First-principles data

At the PET-OMat-S (machine-learned potential) level, a Ti substitutional on Ta in Ta2Ru5As [Pbam] (site fraction 1/8) shows a substitution energy of -0.3 eV.

According to DFT-HSE06, a (10-10)-oriented surface of ZrNiGe [P6_3mc] (3.5 Å slab) (remark: doubtful: it includes the strain energy of another functional's geometry) has a surface energy of 2.2 J/m².

According to mTASK, UV2O6 [C2/m] has a largest spin moment on one atom of 1.548 μB.

At the DFT-r2SCAN level, CuNiIrS4 [Imma] shows a density of states within about 0.4 eV of the Fermi level of 0.458 states/eV per atom.

At the DFT-r2SCAN level, Zn4Sn3SiP8 [C2] shows a hole mass (harmonic mean over directions) of 0.230 m_e and an energy of mixing from ZnSnP2 and ZnSiP2 in the I-42d structure of 14.19 meV/atom.

At the DFT-PBEsol level, a (010)-oriented surface of ZrMnP [Pnma] (5.4 Å slab) shows a magnetic moment of 0.7 μB per atom.

At the DFT-HSE06 level, Au4Mg2SiGeS6Se2 [Cm] shows a density of 5.857 g/cm³, a mean distance to the nearest neighbour of 2.279 Å, a lattice constant a of 11.58 Å, a lattice constant b of 7.886 Å, a lattice constant c of 7.992 Å and a β of the conventional cell of 90.65 °.

According to vdW-DF3-opt2, the (11-20) surface of TaWMo2C4 [P3m1] (5.8 Å film) has a work function of 4.6 eV.

According to PET-OMat-S (machine-learned potential), Cr3Si4 [I4/mmm] has a lowest optical phonon at the zone centre (negative if imaginary) of 185.1 cm⁻¹.

At the DFT-r2SCAN level, the (100) surface of Nb2TiMoC4 [I-4m2] (8.8 Å film) shows a work function of 3.7 eV.

At the DFT-PBEsol level, a neutral Se-on-Sn antisite in YIn2SnSe4 [P2/m] (32-atom cell, from the pure elements) (remark: doubtful: the cell's symmetry or starting geometry may have kept it from a lower structure) shows a formation energy of 1.3 eV.

At the DFT (LDA) level, the (11-20) surface of Mg2CdHgSe4 [P3m1] (8.6 Å film) shows an electron affinity of 4.5 eV.

At the OFR2 level, La2Ni2SbP [P-6m2] shows a density of states within about 0.4 eV of the Fermi level of 0.572 states/eV per atom.

At the DFT-r2SCAN level, a B substitutional on Si (site 4 of 5) in Ge2Si5C [Cm] (site fraction 1/30) shows a density of states within about 0.4 eV of the Fermi level of 0.093 states/eV per atom.

According to DFT-r2SCAN, the (0001) surface of TaSn2 [P6422] (12.3 Å film) has a work function of 4.3 eV.

At the DFT-r2SCAN level, CoPdSn2 [P-3m1] shows a density of states within about 0.2 eV of the Fermi level of 0.524 states/eV per atom and a mean Fermi velocity of 6.836 10⁵ m/s.

At the AM05 level, a neutral Pd-on-As antisite defect (4-fold site) in Sr2Pd4PAs3 [P-4m2] (40-atom simulation cell) shows a density of states within about 0.4 eV of the Fermi level of 0.539 states/eV per atom.

At the r2SCAN+D4 level, a (100)-oriented surface of Na4LiI5 [Immm] (8.9 Å slab) shows a surface energy of 0.3 J/m².

At the PBEsol+D3(BJ) level, Ca2Ag3AuGe2S4Se4 [P2] (remark: doubtful: it includes the strain energy of another functional's geometry) shows a formation energy of -0.6 eV per atom.

At the DFT-r2SCAN level, a Ti substitutional on Sc (8-fold site) in Sc5Ge3 [P6_3/mcm] (site fraction 1/20) shows a density of states within about 0.4 eV of the Fermi level of 0.626 states/eV per atom.

According to DFT-PBEsol, the (11-20) surface of AlBN2 [R3m] (5.7 Å film) has a computed smallest direct gap of 2.811 eV.

According to mTASK, neutral interstitial H in MgHgSe2 [P2_1/m] (32-atom simulation cell) has a computed widest gap near the Fermi level of 1.263 eV and a computed gap between filled and empty levels of 0.000 eV.

At the vdW-DF2 level, YZr4Ru5 [P4/mmm] shows a computed band gap of 0.0 eV.

According to HISS, an As substitutional on P in Tl3PO4 [P6_3] (site fraction 1/4) has a computed widest gap near the Fermi level of 3.828 eV and a computed gap between filled and empty levels of 3.828 eV.

According to DFT-r2SCAN, Si substituting for P (site 3 of 3) in Ga4Al3P3Sb4 [R3m] (16.7% Si) (remark: doubtful) has a net spin moment of the cell of 0.114 μB and a largest spin moment on one atom of 0.032 μB.

At the DFT-PBEsol level, an Ag substitutional on Fe in L12 Fe3Ge (site fraction 1/24) shows a density of states within about 0.4 eV of the Fermi level of 0.934 states/eV per atom, a spin polarisation near the Fermi level of -53.43 %, a net spin moment of the cell of 47.29 μB and a largest spin moment on one atom of 2.179 μB.

According to HSE12s, a neutral Sc vacancy (6-fold site) in Sc3Fe4Ge2Si2 [Immm] (33-atom simulation cell) (remark: not the ground state; doubtful: the run may have ended in a false, metastable or unconverged electronic or spin state) has a density of states within about 0.4 eV of the Fermi level of 0.345 states/eV per atom, a spin polarisation near the Fermi level of -26.23 %, a net spin moment of the cell of 34.76 μB and a largest spin moment on one atom of 3.260 μB.

According to DFT (LDA), SnGe3SSe3 [Pm] has a computed band gap of 0.0 eV.

At the MEAM (force field) level, a (100)-oriented surface of Fe8Pt [I4/mmm] (8.6 Å slab) shows a surface energy of 2.5 J/m².

According to DFT-r2SCAN, a neutral Sc vacancy in ScMoO4F [C2/m] (28-atom simulation cell) (remark: doubtful: the cell isn't fully relaxed) has a net spin moment of the cell of 3 μB and a largest spin moment on one atom of 0.735 μB.

At the DFT-r2SCAN level, a (101)-oriented surface of Ir5ZnAl4 [P4/mmm] (11.7 Å slab) shows a mean distance to the nearest neighbour of 2.503 Å, a distance between the film's outermost nuclei of 10.91 Å and a shortest distance between two atoms of 2.431 Å.

At the DFT-HSE06 level, a (010)-oriented surface of La2PdGe2 [C2/m] (6.6 Å slab) shows a density of states within about 0.2 eV of the Fermi level of 0.486 states/eV per atom.